Simulation summary

When tetragonal RbLiHgSe2 (I-4m2, tetragonal) is calculated with DFT (PBEsol), the bulk modulus is 25 GPa.
We ran PET-MAD-S 1.6+D3(BJ) (machine-learned potential) on triclinic CdGaAlSTe3 (P1, triclinic) and found that its bulk modulus is 35 GPa.
When CaLa2ZrO6 (R3) is calculated with SevenNet-l3i5 (machine-learned potential), the bulk modulus is 102 GPa.
We ran SevenNet-l3i5 (machine-learned potential) on Al7N2P5 (R3m) and found that its bulk modulus is 94 GPa.
We ran DFT (PBEsol) on tetragonal LiCuSc2Se4 (I-42m, tetragonal) and found that its bulk modulus is 47 GPa.
We ran MACE-MPA-0 (machine-learned potential) on orthorhombic NbMoSi4C6 (Pmm2, orthorhombic) (remark: doubtful: the cell is unstable against strain in DFT) and found that its bulk modulus is 194 GPa.
When monoclinic Pd2Ag3 (C2/m, monoclinic) is calculated with MACE-MPA-0 (machine-learned potential), the bulk modulus is 109 GPa.
When monoclinic Mo3S2SeTe3 (Cm, monoclinic) is calculated with PET-OMAD-S+D3(BJ) (machine-learned potential), the bulk modulus is 73 GPa.
When hexagonal BaPtGa (P-6m2, hexagonal) is calculated with DFT (PBEsol), the bulk modulus is 62 GPa.
We ran PET-OMat-S+D3(BJ) (machine-learned potential) on monoclinic Mg2CaI6 (C2/m, monoclinic) and found that its bulk modulus is 15 GPa.
We ran DFT (PBEsol) on K2NaAuO (P4/mmm) and found that its bulk modulus is 25 GPa.
When tetragonal NbCo2B2 (I4/mmm, tetragonal) is calculated with DFT (PBEsol), the bulk modulus is 304 GPa.
When tetragonal La3Sn (I4/mmm, tetragonal) is calculated with PET-OMAD-S (machine-learned potential), the bulk modulus is 44 GPa.
When tetragonal TiRu2Ge (P4/mmm, tetragonal) is calculated with r2SCAN meta-GGA, the bulk modulus is 244 GPa.
We ran r2SCAN meta-GGA on SrMnIrAs2 (F222) and found that its bulk modulus is 72 GPa.
We ran HSE06 hybrid DFT on cubic Ru4Zr3Ge (Im-3m, cubic) and found that its bulk modulus is 211 GPa.